First-principles data

zinc blende gallium mononitride (F-43m), substitutional O impurity at the N site (O_N), 1 out of 16
functional: DFT (r2SCAN)
remark: doubtful
total magnetic moment per cell: 0.375 μB
highest spin magnetic moment among all atomic sites: 0.012 μB

In2Ga2SSe3 (P3m1), P substituting for S, 1 in 4
functional: PBE+D3(BJ)
remark: doubtful
total magnetic moment per cell: 0.217 μB
highest spin magnetic moment among all atomic sites: 0.028 μB

rhombohedral ordered In₀.₅Al₀.₅P₀.₅As₀.₅ (R3m), substitutional Ge impurity at the P site (Ge_P) (next to 1 Al and 3 In), 1 out of 8
functional: DFT-LDA
remark: doubtful: the moment doesn't fit the electron count, so bands are partly filled on this k-mesh
total magnetic moment per cell: 0.514 μB
highest spin magnetic moment among all atomic sites: 0.136 μB

bismuth(III) oxybromide (BiOBr), substitutional Zn impurity at the Bi site (Zn_Bi) in a sheet, 1 out of 8
functional: DFT (PBE)
remark: doubtful: the moment doesn't fit the electron count, so bands are partly filled on this k-mesh
total magnetic moment per cell: 0.830 μB
highest spin magnetic moment among all atomic sites: 0.099 μB